Calculated properties

When an O atom (bonded to 3 Ga; 3.60 Å from the defect) at interstitial H (charge +1; as a hydroxyl; nearest metals Zn at 2.4 Å, In at 2.5 Å, In at 2.8 Å, Ga at 2.9 Å and Zn at 2.9 Å) in amorphous mixed oxide of indium, gallium and zinc in the atomic proportions 1:3:2 is calculated with r2SCAN meta-GGA (remark: such values missed their lab check; a learned potential made the glass), the ¹⁷O quadrupole coupling constant (C_Q) is 4.23 MHz and the ηQ is 0.11.

We ran ωB97M-V//ωB97X-D3(BJ) on the reaction GaH₂I(g) + e⁻ → GaHI⁻(g) + H(g) (remark: not checked against measurements) and found that its thermochemical threshold at 0 K is 1.02 eV.

When an O atom (bonded to 2 In and 1 Zn; 2.72 Å from the defect) at an O vacancy (charge +2; the missing O was bonded to 1 In and 2 Zn; nearest metals In at 2.4 Å, Zn at 2.4 Å, Zn at 2.7 Å, In at 3.6 Å and In at 3.7 Å) in amorphous indium zinc oxide with an atomic In:Zn ratio of 5:1 is calculated with r2SCAN meta-GGA (remark: such values missed their lab check; a learned potential made the glass), the ¹⁷O quadrupole coupling constant (C_Q) is 4.89 MHz and the ηQ is 0.54.

We ran r2SCAN-D4/SMD//B3LYP-D4 on the aqueous cleavage of the Si-N bond of Si(NHSiH3)(NH2)2-NHSiH3 (a cluster model of silicon nitride) by OH⁻ (3 further explicit waters, etchant at 1 mol/L, associative path) (remark: this method missed its lab check; in ωB97M-V/SMD it lies below a neighboring minimum, so is no barrier from that side) and found that its Gibbs free energy change from the isolated reactants to transition state 3 (silicon–nitrogen bond scission) at 25 °C is 47.9 kJ/mol.

We ran r2SCAN with HSE06 band edges on P at the Al position in aluminum arsenide (AlAs) (remark: such peaks were too low in GaN) and found that its luminescence band maximum for radiative capture of a hole by the defect with charge 0 is 1.02 eV.

We ran RPBE on rescaled r2SCAN geometries on a free-standing 0.45 nm diameter [0001] nanowire of palladium silicide (Pd₂Si) (P-62m, no. 189) (4 atoms per unit cell, composition Pd₂Si₂) (remark: not checked against measurements; partly reconstructed from the ideal cut) and found that its E − E_bulk per atom (0 K, μ of excess atoms set to that of diamond-cubic Si) is 1.082 eV atom⁻¹ and its surface energy per nominal area at 0 K (excess atoms referenced to diamond-cubic Si) is 1.35 J/m2.

When one CO2 molecule in organosilicate glass (SiCOH) with one methyl group to three Si (modelled as Si30C10O55H30) (at one cell's lowest site, centred 2.32 Å from the nearest atom of the undisturbed glass, closest contact O to H 2.48 Å, at rest) is calculated with r2SCAN+rVV10 (remark: the glass is a bond-switching model), the harmonic vibrational frequency of the guest's highest mode with the glass atoms frozen is 2410 cm-1, the harmonic vibrational frequency of the guest's 2nd highest mode with the glass atoms frozen is 1350 cm-1, the ω_harm of the guest (3rd highest mode, fixed host) is 630 cm-1, the guest harm. vib. freq. (4th highest, glass fixed) is 630 cm-1, the guest harm. vib. freq. (5th highest, glass fixed) is 150 cm-1 and the guest harm. vib. freq. (6th highest, glass fixed) is 120 cm-1.

When the reaction CH3CHC* → CH2CHC* + H* on Si-terminated C54-TiSi2(111) is calculated with r2SCAN+rVV10//rev-vdW-DF2 (remark: the same calculation in rev-vdW-DF2 missed its lab check), the barrier height from the adsorbed reactant to the transition state is 1.34 eV.

We ran r2SCAN+rVV10 on layered hexagonal (held flat) AlN with Zn on 33.3% of the cation sites and V on 16.7% of the cation sites (stress-free, one quasi-random Al24Zn16V8N48 cell) and found that its volume per cation is 20.77 Å³ and its c/a ratio is 1.311.

When the gas-phase protolysis MoH2Cp2 + HCl → MoH2CpCl + CpH is calculated with transition-state theory with Eckart tunneling on r2SCAN-D4//ωB97X-D3(BJ) (remark: the same calculation in ωB97M-V missed its lab check on rates), the log10(k∞/cm³ molecule⁻¹ s⁻¹) at 100 °C is -27.1, the log10(k∞/cm³ molecule⁻¹ s⁻¹) at 200 °C is -24.1, the log10(k∞/cm³ molecule⁻¹ s⁻¹) at 300 °C is -22.2 and the log10(k∞/cm³ molecule⁻¹ s⁻¹) at 400 °C is -20.8.

When an O atom (bonded to 2 In and 1 Ga at 1.85 to 2.24 Å) in amorphous mixed oxide of indium, gallium and zinc in the atomic proportions 2:2:1 (defect-free, melt-quenched sample 1) is calculated with r2SCAN with semicore states (remark: such values missed their lab check; a learned potential made the glass), the ¹⁷O quadrupole coupling constant (C_Q) is 4.91 MHz.

When the gas-phase dissociation ZrCl3(NHMe) → ZrCl2(NHMe) + Cl is calculated with r2SCAN-D4//ωB97X-D3(BJ) (remark: not checked against measurements), the bond dissociation energy at 0 K is 5.01 eV.

We ran transition-state theory on optB88-vdW//r2SCAN+rVV10 (no better than guessing on published processes) on the initial uptake of MoCl5 after the inhibitor 3-hexyne (100 Pa; a layer with a one-molecule gap in each cell wherever it stays) on a-MoO₃ (4.1 OH/nm², model of Mo native oxide) vs. a-SiO₂ (4.1 OH/nm²) (gas-phase precursor at a pressure of 10 Pa) (remark: r2SCAN+rVV10 missed its lab check on sticking probabilities; first steps on ideal surfaces, not a film's selectivity; one patch of a glass that a learned potential made; the slab has a lower form; this approach missed its lab check on selectivity; uptake on SiO2 may be too low; uptake on oxidised Mo is rough) and found that its log10 of the uptake rate ratio, surface-oxidized Mo versus SiO₂, 250 °C is -0.4.

We ran PBE0-D3(BJ) on gaseous HfCl3 and found that its central-atom-to-ligand Hf-Cl distance is 2.307 Å, its IAO net atomic charge on the central hafnium atom is 1.00 e and its QTAIM charge on the central Hf is 1.93 e.

We ran RPBE on r2SCAN geometries on Ru migration by the vacancy mechanism in W (Im-3m) (on W's site, paired with a vacancy of W) (remark: not checked against measurements) and found that its migration energy for three-dimensional diffusion is 1.60 eV, its energy of the highest solute–vacancy exchange transition state above the lowest-energy solute–vacancy pair is 1.19 eV and its solute–vacancy binding energy (positive = attractive) is 0.48 eV.

When gaseous AsH2Et (name: ethylarsine) is calculated with r2SCAN-D4//ωB97X-D3(BJ) (remark: this method's mean absolute error is over its lab check's limit), the vertical ionization energy is 9.27 eV.